Calculated properties

formula & space group & case & method & remark & result \\
\hline
cobalt monosilicide & P2_13, No. 198 & S trapped at a vacancy of Co, S neighboring 3 Co and 5 Si, vacancy creation included, reference states: S2(g) for added S, elemental cobalt for removed Co & RPBE on rescaled r2SCAN geometries & not checked against measurements & solution energy (without zero-point energy) 4.29 eV; solution energy (with zero-point energy from r2SCAN) 4.32 eV \\
interstitial Ge in amorphous ZrO2 & - & q = 0, average of the lowest-energy sites of the cells & HSE06 on r2SCAN geometries & not checked against measurements; a learned potential made the glass; charge or spin leaves the guest in some cells & solution energy (against a free Ge atom) -1.19 eV \\
Mo3Al & Pm-3n, No. 223 & substitutional Mg on the Mo site, rich limits from the elemental reference phases or the onset of spontaneous vacancy formation, neglecting secondary compound phases & RPBE on r2SCAN geometries & not checked against measurements & solution energy (Mo-rich, Mg from bulk Mg) 1.77 eV; solution energy (Al-rich, Mg from bulk Mg) 1.46 eV \\
dinickel silicide & Pnma, No. 62 & S interstitial, preferred site, S from H2S with H2 evolution & r2SCAN+rVV10 on rescaled r2SCAN geometries & not checked against measurements; the small cell strains the interstitial, raising its energy & solution energy (without zero-point energy) 4.55 eV; solution energy (with zero-point energy from r2SCAN) 4.48 eV \\
W & Pm-3n & Pd on W's site, the lowest of the inequivalent sites & PBEsol on r2SCAN geometries & not checked against measurements & solution energy (against bulk Pd) 0.40 eV \\
nickel monosilicide & Pnma, No. 62 & substitutional vanadium on the Ni site & PBEsol on r2SCAN geometries & not checked against measurements & solution energy (against bulk V and bulk Ni) 1.36 eV \\
Ni2Al3 & P-3m1, No. 164 & substitutional Sn on the Ni site & optB86b-vdW on r2SCAN geometries & not checked against measurements & solution energy (against bulk Sn and bulk Ni) 3.09 eV \\
amorphous SiOₓ with x = 1.75 (modelled as Si40O70) & - & one NH3 molecule, at one cell's lowest site, centred 2.69 Å from the nearest atom of the undisturbed glass, closest contact N to Si 2.46 Å & r2SCAN+rVV10 & not checked against measurements; the glass is a bond-switching model & solution energy (from the free gas, negative if bound) -0.69 eV; zero-point correction to the solution energy 0.10 eV \\
vanadium nitride & P-6m2, No. 187 & substitutional Os on the vanadium site, rich limits from the elemental reference phases or the onset of spontaneous vacancy formation, neglecting secondary compound phases & PBEsol on r2SCAN geometries & not checked against measurements & solution energy (V-rich, Os from bulk Os) 3.68 eV; solution energy (N-rich, Os from bulk Os) 0.92 eV \\
Ti2AlC & P6_3/mmc, No. 194 & P trapped at a vacancy of Ti, 5 Ti and 7 Al neighbouring P, after migration of one Al from its own sublattice to that of Ti, energy to create the vacancy included, P supplied by P2 gas, Ti removed to a pure Ti reservoir & RPBE on rescaled r2SCAN geometries & not checked against measurements & solution energy (without zero-point energy) 0.61 eV; solution energy (with zero-point energy from r2SCAN) 0.61 eV \\
an extra Hf atom in amorphous Ni50Ta50 & - & relaxed from the largest voids, mean over sites & r2SCAN & not checked against measurements; a learned potential made the glass & solution energy (against bulk Hf) 0.40 eV \\
interstitial Ir in amorphous In2O3 & - & q = -1 e, Fermi level in mid-gap, arithmetic mean over the global-minimum sites of the cells & DD-PBE0 on r2SCAN geometries & not checked against measurements; a learned potential made the glass; charge or spin leaves the guest in some cells; an electronic state is unsure & solution energy (against a free Ir atom) -3.49 eV \\
trimolybdenum silicide & Pm-3n, No. 223 & substitutional Ir on the Si site & RPBE on r2SCAN geometries & not checked against measurements & solution energy (against bulk Ir and bulk Si) 0.99 eV \\
interstitial Ni in amorphous MgAl2O4 & - & q = +3 e, Fermi level in mid-gap, arithmetic mean over the global-minimum sites of the cells & HSE06 on r2SCAN geometries & not checked against measurements; a learned potential made the glass; charge or spin leaves the guest in some cells & solution energy (against a free Ni atom) 0.01 eV \\
niobium trialuminide & I4/mmm, No. 139 & S trapped at a vacancy of Nb, Nb vacancy creation plus S insertion beside 8 Al, chemical potentials set by S2 gas and pure niobium & PBEsol on rescaled r2SCAN geometries & not checked against measurements & solution energy (without zero-point energy) 1.12 eV; solution energy (with zero-point energy from r2SCAN) 1.14 eV \\
niobium carbide & Fm-3m, No. 225 & Mn interstitial & PBEsol on r2SCAN geometries & not checked against measurements; the ideal crystal is unstable in this method & solution energy (against bulk Mn) 4.84 eV \\